Calculated properties

the reaction SiI* + H* → HI* + Si* on Si-terminated TaSi2(10-12) precovered with 7.9 Si per nm² (surface cell area 1.53 nm²) was studied in rev-vdW-DF2 (remark: this method missed its lab check on clean surfaces' barriers), where its E$_{a}$,rev (from separately adsorbed products) equals 0.05 eV.

H loss from adsorbed SiH$_{3}$Cl to give SiH$_{2}$Cl* and H* on the Ni/Si termination of NiSi(111) after preadsorption of 2.6 PF$_{3}$/nm² (surface cell area 1.16 nm²) was studied in r²SCAN+rVV10//rev-vdW-DF2 (remark: the same calculation in rev-vdW-DF2 missed its lab check on clean surfaces' barriers), where its E$_{a}$,rev (from separately adsorbed products) equals 2.11 eV and its energy of the activated complex relative to the reactant in the gas phase equals 0.06 eV.

the reaction Al(CH$_{3}$)$_{3}$* → Al(CH$_{3}$)$_{2}$* + CH$_{3}$* on Al-terminated Al$_{3}$Ti(110) whose surface already holds 3.6 CH$_{3}$CH(CH$_{3}$)O per nm² (surface cell area 1.4 nm²) was studied in rev-vdW-DF2 (remark: this method missed its lab check on clean surfaces' barriers; the layer rearranges into a higher form than its reference, and a lower one may exist; an adsorbed state may be short-lived; the saddle has no imaginary mode on a rigid slab), where its E$_{a}$,rev (from separately adsorbed products) equals 1.09 eV.

SiH$_{4}$(a) → SiH$_{3}$(a) + H(a) on Si-terminated NbSi$_{2}$(10$\bar{1}$2) predosed to a coverage of 16.9 Nb atoms/nm² (surface cell area 1.53 nm²) was studied in r²SCAN+rVV10//rev-vdW-DF2 (remark: the same calculation in rev-vdW-DF2 missed its lab check on clean surfaces' barriers; the surface itself rearranges; the layer rearranges into a lower form than its reference; an adsorbed state may be short-lived; counts from the reactant's rearranged layer; the layer is metastable), where its E$_{a}$,rev (from separately adsorbed products) equals 0.94 eV.

Within rev-vdW-DF2, the reaction Si3H8* → SiH3SiHSiH3* + H* on Si-terminated NiSi2(111) precovered with 15.6 Ni per nm² (1.15 nm² cell) (remark: this method missed its lab check on clean surfaces' barriers; the surface itself rearranges; an adsorbate has partly split; an adsorbed state may be short-lived; the barrier may be far too high, as the path may not begin at the reactant's lowest pose) is found to have an E$_{a}$,rev (from separately adsorbed products) of 0.09 eV.

N$_{2}$O(ads) → NO(ads) + N(ads) on acetylacetonate-covered Ir(111) (3.1 ligands/nm²) (1.61 nm² cell, acac: acetylacetonate) was studied in r²SCAN+rVV10//rev-vdW-DF2 (remark: the same calculation in rev-vdW-DF2 missed its lab check on clean surfaces' barriers; the layer rearranges into a lower form than its reference; the layer has a lower arrangement that the search missed; the barrier may be far too high, as the path may not begin at the reactant's lowest pose; the search may have missed a lower arrangement of the layer), where its E$_{a}$,rev (from separately adsorbed products) equals 1.74 eV.

the reaction NH3* + F* → NH2* + HF* on Rh(111) precovered with 11.9 F per nm² (1.01 nm² cell) was studied in rev-vdW-DF2 (remark: this method missed its lab check on clean surfaces' barriers; an adsorbed state may be short-lived; the layer rearranges into a higher form than its reference, and a lower one may exist; the barrier may be too high, as the path starts above the reactants' lowest state; the saddle has no imaginary mode on a rigid slab), where its E$_{a}$,rev (from separately adsorbed products) equals 1.64 eV.

Within optB88-vdW//rev-vdW-DF2, the reaction SiH4* + F* → SiH3* + HF* on Si-terminated PtSi(011) (axes b < a < c) precovered with 5.1 F per nm² (surface cell area 1.58 nm²) (remark: the same calculation in rev-vdW-DF2 missed its lab check on clean surfaces' barriers; the barrier may be too high, as the path starts above the reactants' lowest state) is found to have an E$_{a}$,rev (from separately adsorbed products) of 1.46 eV and a transition-state energy relative to that on the clean surface, both referenced to the gas phase of 0.91 eV.

Within RPBE//rev-vdW-DF2, the elementary step SiH$_{3}$Cl(ads) → SiH$_{2}$Cl(ads) + H(ads) on PF$_{3}$-precovered (2.9 nm⁻²) δ-Ni$_{2}$Si(100) with Ni termination, indexed in the b < a < c setting (surface cell area 1.05 nm²) (remark: the layer rearranges into a higher form than its reference, and a lower one may exist) is found to have an E$_{a}$,rev (from separately adsorbed products) of 0.14 eV.

Within RPBE//rev-vdW-DF2, the bond-breaking step CH$_{3}$OH* → CH$_{2}$OH* + hydrogen adatom on ruthenium (0001) with a preadsorbed CH$_{3}$ density of 5.9 nm⁻² (surface cell area 1.02 nm²) is found to have an E$_{a}$,rev (from separately adsorbed products) of 0.94 eV and a transition-state energy relative to that on the clean surface, both referenced to the gas phase of 0.38 eV.

Within rev-vdW-DF2, the reaction MoO2Cl2* + Si* → MoO2Cl* + SiCl* on Si-terminated Mo3Si(110) precovered with 11.8 O per nm² (surface cell area 1.35 nm²) (remark: this method missed its lab check on clean surfaces' barriers; the surface itself rearranges; the layer rearranges into a higher form than its reference, and a lower one may exist; an adsorbed state may be short-lived; the layer has a lower arrangement that the search missed; the barrier may be too high, as the path starts above the reactants' lowest state) is found to have an E$_{a}$,rev (from separately adsorbed products) of 4.59 eV.

Within RPBE//rev-vdW-DF2, the reaction Rh(cyclo[CCHCHCHCH])* → Rh* + cyclo[CCHCHCHCH]* on Si-terminated MnP-type RhSi(011) (axes b < a < c) precovered with 15.2 Si per nm² (1.58 nm² cell) (remark: the saddle has no imaginary mode on a rigid slab; the surface itself rearranges) is found to have an E$_{a}$,rev (from separately adsorbed products) of 0.92 eV and a transition-state energy relative to that on the clean surface, both referenced to the gas phase of -1.35 eV.

Within optB88-vdW//rev-vdW-DF2, C$_{2}$H$_{2}$* dissociation to CHC* + H* on the Ru/Si termination of CsCl-type RuSi(110), Si-precovered at 14.4 nm⁻² (surface cell area 0.97 nm²) (remark: the same calculation in rev-vdW-DF2 missed its lab check on clean surfaces' barriers; an adsorbed state may be short-lived; the surface itself rearranges; the barrier may be too high, as the path starts above the reactants' lowest state; the barrier may be too low, as DFT didn't follow the whole path) is found to have an E$_{a}$,rev (from separately adsorbed products) of 1.29 eV.

Within r²SCAN+rVV10//rev-vdW-DF2, the reaction SiH4* → SiH3* + H* on Co/Si-terminated CoSi(100) precovered with 1.3 iPr-amd per nm² (1.56 nm² cell, iPr-amd: N,N'-diisopropylacetamidinate) (remark: the same calculation in rev-vdW-DF2 missed its lab check on clean surfaces' barriers; the saddle has no imaginary mode on a rigid slab; the saddle is mainly another motion than the bond's breaking; the slab's lower magnetic state isn't used) is found to have an E$_{a}$,rev (from separately adsorbed products) of 0.64 eV and an energy of the activated complex relative to the reactant in the gas phase of -1.28 eV.

the reaction H2O* → OH* + H* on Mo(110) precovered with 8.9 Cl per nm² (1.12 nm² cell) was studied in rev-vdW-DF2 (remark: this method missed its lab check on clean surfaces' barriers; the layer rearranges into a higher form than its reference, and a lower one may exist; the barrier may be too high, as the path starts above the reactants' lowest state), where its E$_{a}$,rev (from separately adsorbed products) equals 1.74 eV.